Within SOGGA, a (1 1 0)-oriented RuMoV surface (P4/nmm) (d$_{slab}$ = 8.5 Å) is found to have a work function of 4.65 eV. a (0 0 1)-oriented Ni$_5$Pt$_2$ surface (C2/m) (d$_{slab}$ = 17.0 Å) was studied in r²SCAN, where its work function equals 4.33 eV.